Calculated properties

Compound; Symmetry; System; Functional; Result
CaY2ZrO6; R3; +2.25% shear, axes [0001] and [11-20]; r2SCAN; "energy relative to the unstrained cell 1.451 meV/atom; shear stress 1.465 GPa"
Sb4TeSe3Cl4; P3m1; -0.8% isotropic strain within the (0001) plane; MACE-MPA-0+D3(BJ) (machine-learned potential); "energy relative to the unstrained cell 0.707 meV/atom; mean in-plane stress, positive in tension -0.475 GPa"